First-principles data

When Bi2Te2S (R3m) is calculated with HSE06+D3, the net magnetic moment μ is 0.00 μB/atom.

We ran r2SCAN+rVV10 on ZnNiTe (F-43m, cubic) and found that its hyperbolic window width ΔE is 0.00 eV, its chroma C* is 5, its perceptual lightness L* is 75, its a* (redness/greenness) is -4, its b* (yellowness/blueness) is -3 and its smallest principal value of ħω_p is 3.21 eV.